Calculated properties

| Formula | Symmetry | Case | experimental value | Method | Result |
|---|---|---|---|---|---|
| thallium diphosphate | #147 | spin-paired calculation | Tl4P2O7 (monoclinic): density = 6.786 g/cm³ (293 K) | DFT (r2SCAN) | ρ_calc 7.49 g/cm³; E_coh per atom 4.48 eV/atom |
| NaAlGeTe₄ | #82 | - | - | r²SCAN+rVV10 | ρ_calc 4.47 g/cm³; energy above the convex hull of competing phases 32 meV per atom; E_coh per atom 3.17 eV/atom |
| Tl₂CdO₂ | #166 | - | - | DFT (r2SCAN) | ρ_calc 9.57 g/cm³; energy above the convex hull of competing phases 10 meV per atom; E_coh per atom 3.07 eV/atom |
| MnHPO₃·H₂O | #9 | - | - | r²SCAN+U+rVV10 | ρ_calc 2.76 g/cm³; energy above the convex hull of competing phases 25 meV per atom |
| NaSr₇Zn₈O₁₆ | #8 | - | - | DFT (r2SCAN) | ρ_calc 5.39 g/cm³; energy above the convex hull of competing phases 22 meV per atom; E_coh per atom 4.39 eV/atom; density of states at the Fermi energy 0.23 per eV per atom |
| ScGa₃N₄ | #31 | - | - | DFT (r2SCAN) | ρ_calc 5.33 g/cm³; energy above the convex hull of competing phases 112 meV per atom; E_coh per atom 4.89 eV/atom |
| Mo₂₄N₁₃ | #6 | - | - | DFT (r2SCAN) | ρ_calc 9.47 g/cm³; energy above the convex hull of competing phases 26 meV per atom; E_coh per atom 5.69 eV/atom; density of states at the Fermi energy 0.44 per eV per atom |
| ZnNiP₂S₆ | #9 | - | - | r²SCAN+rVV10 | ρ_calc 3.28 g/cm³; energy above the convex hull of competing phases 4 meV per atom; E_coh per atom 3.69 eV/atom |
| Nb₃F₇ | #139 | - | - | r²SCAN+rVV10 | ρ_calc 4.97 g/cm³; energy above the convex hull of competing phases 61 meV per atom; E_coh per atom 5.57 eV/atom |
| zirconium(III) nitride | #166 | - | ZrN (NaCl type, Fm-3m): cohesive energy = 7.48 eV per atom; ZrN (phase not stated): density = 7.09 g/cm³ (cubic) | DFT (r2SCAN) | ρ_calc 7.24 g/cm³; energy above the convex hull of competing phases 33 meV per atom; E_coh per atom 7.16 eV/atom; density of states at the Fermi energy 0.34 per eV per atom |
| Ba3Ga3PaGe2O14 | P321 | - | - | DFT (r2SCAN) | ρ_calc 5.70 g/cm³; energy above the convex hull of competing phases -5 meV per atom; E_coh per atom 5.65 eV/atom |
| Ge5Te2S8 | I-4 | - | - | DFT (r2SCAN) | ρ_calc 3.62 g/cm³; E_coh per atom 3.47 eV/atom |
| La₃Ga₃Al₂O₁₂ | #230 | - | - | DFT (r2SCAN) | ρ_calc 5.88 g/cm³; energy above the convex hull of competing phases 28 meV per atom; E_coh per atom 6.12 eV/atom |
| La16Ni7VO24F16 | P-1 | - | - | r²SCAN+U | ρ_calc 6.48 g/cm³; energy above the convex hull of competing phases 125 meV per atom |
| Zn₂₃TiSe₂₄ | #156 | - | - | r²SCAN+rVV10 | ρ_calc 5.27 g/cm³; energy above the convex hull of competing phases 25 meV per atom; E_coh per atom 3.07 eV/atom |
| Cu₃CrS₄ | #215 | - | - | DFT (r2SCAN) | ρ_calc 3.95 g/cm³; energy above the convex hull of competing phases 48 meV per atom; E_coh per atom 3.86 eV/atom; density of states at the Fermi energy 0.29 per eV per atom |
| CuZn₁₄Ga₃Al₆TaV₇N₃₂ | #1 | - | - | DFT (r2SCAN) | ρ_calc 5.35 g/cm³; energy above the convex hull of competing phases 27 meV per atom; E_coh per atom 4.67 eV/atom |
| Y₂CdGa₃Ge | #164 | - | - | DFT (PBEsol) | ρ_calc 6.51 g/cm³; density of states at the Fermi energy 0.37 per eV per atom |
| KNbTe₂ | #8 | - | - | r²SCAN+rVV10 | ρ_calc 5.54 g/cm³; energy above the convex hull of competing phases 53 meV per atom; E_coh per atom 3.95 eV/atom |
| Sc2AsP | Fd-3m | - | - | DFT (r2SCAN) | ρ_calc 4.14 g/cm³; energy above the convex hull of competing phases 3 meV per atom; E_coh per atom 5.22 eV/atom; density of states at the Fermi energy 0.11 per eV per atom |
| CuAlHf₂N₄ | #156 | - | - | DFT (r2SCAN) | ρ_calc 8.55 g/cm³; energy above the convex hull of competing phases 46 meV per atom; E_coh per atom 6.38 eV/atom |
| BC₃₅N₂ | #8 | - | - | r²SCAN+rVV10 | ρ_calc 2.28 g/cm³; energy above the convex hull of competing phases 37 meV per atom; E_coh per atom 7.56 eV/atom; density of states at the Fermi energy 0.02 per eV per atom |
| Ta₂HS | #129 | - | - | r²SCAN+rVV10 | ρ_calc 12.64 g/cm³; energy above the convex hull of competing phases 164 meV per atom; E_coh per atom 6.01 eV/atom; density of states at the Fermi energy 0.41 per eV per atom |
| YCo₂Al | #51 | - | - | DFT (r2SCAN) | ρ_calc 5.79 g/cm³; energy above the convex hull of competing phases 33 meV per atom; E_coh per atom 4.59 eV/atom; density of states at the Fermi energy 0.64 per eV per atom |